compound & space group & system & experiment & functional & remark & result \\
\hline
Ti$_{2}$HfSi$_{3}$ & #65 & - & - & GGA-PBEsol & - & density of states within about 0.2 eV of the Fermi level 0.523 states/eV per atom \\
GeSe2 & P-3m1 & - & - & PBE+D3(BJ) & - & elastic constant C13 23.85 GPa; elastic constant C33 27.74 GPa; elastic constant C44 10.62 GPa; Poisson's ratio (Hill average) 0.291 \\
CoFe$_{2}$Si & #123 & - & - & revTPSS & - & calculated band gap 0.00 eV \\
BAs & P-6m2 & - & - & rev-vdW-DF2 & - & lowest optical phonon at the zone centre (negative if imaginary) 29.95 cm⁻¹ \\
tetragonal HfO$_{2}$ & - & uniaxial strain ∥ [100]: +3% & unstrained HfO2 (monoclinic, P21/c): band gap 5.7 eV & GW (G₀W₀@LDA) & - & calculated band gap 6.30 eV \\
Ti$_{2}$ZrBa$_{3}$O$_{9}$ & #38 & - & - & TPSS & doubtful & hole mass (harmonic mean over directions) 1.424 m_e \\
NiCo$_{2}$MnB$_{4}$ & #6 & - & - & GGA-PBEsol & - & mean distance from the Mn site to its 7 nearest neighbours 2.112 Å \\
LaYSc2O6 & P-3m1 & - & - & LAK & doubtful: it includes the strain energy of another functional's geometry & formation energy -3.84 eV/atom \\